First-principles data

At the RPBE//r2SCAN+rVV10 level, 4H-SiC(000-1) with each top C singly capped by H, 1.0 H per nm² of which are replaced by F (surface unit cell of 0.98 nm²) (remark: on the hexagonally stacked one of this polytype's two terraces; r2SCAN+rVV10 missed its lab check on level shifts) shows a shift of the vacuum level from the unmodified surface, relative to the potential deep in the slab of 0.40 eV. According to HSE06//r2SCAN+rVV10, fluorinated m-ZrO2(001) [7.5 bridging F nm⁻², 3.7 O nm⁻² → 2 F each] (surface unit cell of 1.07 nm²) has a shift of the vacuum level from the unmodified surface, relative to the potential deep in the slab of 1.40 eV. According to r2SCAN+rVV10, initially bare monoclinic WO3(001), after adsorbing 5.5 HF per nm² (1.08 nm² cell) has a shift of the vacuum level from the unmodified surface, relative to the potential deep in the slab of 0.01 eV. According to rev-vdW-DF2//r2SCAN+rVV10, a rearranged form of hydroxylated tetragonal SrTiO3(001), SrO-ended, with OH that bridge two Sr and lattice OH, after adsorbing 1.7 HF per nm² (1.21 nm² cell) has a shift of the vacuum level from the unmodified surface, relative to the potential deep in the slab of 0.71 eV.